CuHgTe2 in I-42d, (211) surface; r2SCAN+rVV10; surface energy: 0.42 J/m2
BaO₁₂Sc₂Se₄ in P1̄; HSE06; calculated band gap: 5.61 eV
beta-AlF₆Na₃ in Immm; AFQMC on cohesion (with the RPA's size correction); cohesive energy by AFQMC: 4.57 eV per atom; share of the cohesive energy that comes from correlation: 25.3 %
LiBaN in Pnma; HSE06; calculated band gap: 1.31 eV
weberite Ca₂O₇Sb₂; r2SCAN; density: 5.17 g/cm³; energy above competing phases: -81 meV/atom; cohesive energy: 5.01 eV/atom
BaAgTeF in P4/nmm; r2SCAN; bulk modulus: 46 GPa
CuMnGaS3 in Cm, (010) surface; r2SCAN; ionization potential: 5.47 eV
CoSn₈ in P6̄2m; r2SCAN; formation energy: 0.18 eV/atom